Calculated properties

compound & case & method & remark & result \\
\hline
non-crystalline In-Ga oxide of metal composition In:Ga = 1:5 & Ga atom (bonded to 4 O; 3.01 Å from the defect) at an O vacancy holding two H (charge 0; as two H on metals; the missing O was bonded to 1 In and 2 Ga; nearest metals Ga at 2.0 Å, In at 2.0 Å, Ga at 2.4 Å, Ga at 3.0 Å and Ga at 3.2 Å) & DFT (r2SCAN) & such values missed their lab check; a learned potential made the glass; the sign means little, as η is near 1 & NQCC C_Q for Ga-71 -15.7 MHz; ηQ 0.97 \\
non-crystalline In-Ga oxide of metal composition In:Ga = 1:2 & Ga atom (bonded to 4 O; 2.55 Å from the defect) at an O vacancy (charge +2; the missing O was bonded to 2 In and 1 Ga; nearest metals In at 1.6 Å, Ga at 2.6 Å, In at 2.6 Å, Ga at 3.1 Å and Ga at 3.6 Å) & LAK on r2SCAN geometries & such values missed their lab check; a learned potential made the glass; includes a lasting rearrangement of the glass & NQCC C_Q for Ga-71 41.8 MHz \\
non-crystalline Ga-Zn oxide of metal composition Ga:Zn = 5:1 & Ga atom (bonded to 5 O at 1.89 to 2.10 Å), pristine, quenched model 7 & r2SCAN with semicore states & such values missed their lab check; a learned potential made the glass & NQCC C_Q for Ga-71 -22.7 MHz \\
Ga2O3 in the amorphous state & Ga atom (neighbours O at 1.81, 1.82 and 1.83 Å; H at 1.68 Å; nearest metal Ga at 2.96 Å; 1.68 Å from the defect) at an O vacancy holding one H (charge +1; as H on metal; the missing O was bonded to 3 Ga; nearest metals Ga at 1.9 Å, Ga at 1.9 Å, Ga at 2.2 Å, Ga at 3.2 Å and Ga at 3.4 Å) & DFT (r2SCAN) & such values missed their lab check; a learned potential made the glass & NQCC C_Q for Ga-71 19.6 MHz; ηQ 0.55 \\
non-crystalline Ga-Zn oxide of metal composition Ga:Zn = 2:1 & Ga atom (bonded to 5 O; to 4 O without the defect; 2.49 Å from the defect) at interstitial H (charge -1; as a hydroxyl; nearest metals Ga at 2.5 Å, Ga at 2.5 Å, Ga at 2.6 Å, Ga at 3.0 Å and Ga at 3.1 Å) & HSE06 on r2SCAN geometries & such values missed their lab check; a learned potential made the glass; metals trap two of the electrons; includes a lasting rearrangement of the glass; the sign means little, as η is near 1 & NQCC C_Q for Ga-71 9.1 MHz \\
non-crystalline In-Ga oxide of metal composition In:Ga = 1:1 & Ga atom (bonded to 5 O; 3.52 Å from the defect) at an O vacancy (charge 0; the missing O was bonded to 1 In and 2 Ga; nearest metals Ga at 1.5 Å, In at 1.6 Å, Ga at 2.6 Å, Ga at 3.3 Å and In at 3.4 Å) & DFT (r2SCAN) & such values missed their lab check; a learned potential made the glass & NQCC C_Q for Ga-71 21.2 MHz; ηQ 0.71 \\
amorphous 1:4:1 indium-gallium-zinc oxide & Ga atom (bonded to 4 O; 3.57 Å from the defect) at an O vacancy holding one H (charge -1; as H on metal; the missing O was bonded to 1 In, 1 Ga and 1 Zn; nearest metals Ga at 1.5 Å, In at 1.8 Å, Zn at 2.3 Å, In at 3.4 Å and Ga at 3.6 Å) & LAK on r2SCAN geometries & such values missed their lab check; a learned potential made the glass; metals trap two of the electrons, and in HSE06 such forms are almost never as stable as charge +1 & NQCC C_Q for Ga-71 14.8 MHz \\
amorphous 1:1:2 indium-gallium-zinc oxide & Ga atom (bonded to 4 O and 1 H; to 4 O without the defect; 1.74 Å from the defect) at interstitial H (charge -1; as H on metal; nearest metals Zn at 1.7 Å, Ga at 1.7 Å, Zn at 2.6 Å, Ga at 3.2 Å and In at 3.3 Å) & DFT (r2SCAN) & such values missed their lab check; a learned potential made the glass; usually not the lowest form at this charge; includes a lasting rearrangement of the glass & NQCC C_Q for Ga-71 21.2 MHz; ηQ 0.76 \\